{"formula": "NbZrAlN3", "sg": "I4mm", "xc": "DFT (PBE)", "calculated density [g cm⁻³]": 6.587, "average nearest-neighbour interatomic distance [Å]": 2.091, "a-axis length [Å]": 3.100, "lattice constant c [Å]": 13.28, "average distance from the Al site to its 6 nearest neighbors [Å]": 2.123}
{"formula": "monoclinic TaSbO5", "sg": "P2/m", "xc": "DFT (PBE)", "calculated density [g cm⁻³]": 6.417, "average nearest-neighbour interatomic distance [Å]": 1.950, "a-axis length [Å]": 6.827, "b lattice parameter [Å]": 3.868, "lattice constant c [Å]": 7.812, "angle β between the conventional lattice vectors a and c [°]": 106.2}